Simulation summary

Formula	Case	Functional	Remark	Lower limit of log10 of the uptake rate on Ru(0001) over that on SiOCH (250 °C)	Upper limit of log10 of the uptake rate on Ru(0001) over that on SiOCH (250 °C)
bare Ru(0001) versus methylated amorphous SiO2 (a model of SiOCH), with 2.8 Si-CH3 and 1.4 OH per nm²	initial uptake of (ethylcyclopentadienyl)(pyrrolyl)ruthenium after the inhibitor bis(dimethylamino)dimethylsilane (100 Pa; a layer with a one-molecule gap in each cell wherever it stays, which leaves SiOCH with none), precursor pressure at the surface 10 Pa	transition-state theory on r²SCAN+rVV10 (no better than guessing on published processes)	this method missed its lab check on sticking probabilities; first steps on ideal surfaces, not a film's selectivity; one patch of a glass that a learned potential made; the limits are for a further step that takes 1 s or no time; the slab may have a lower form; this approach missed its lab check on selectivity; uptake on Ru(0001) is rough	8.3	11.4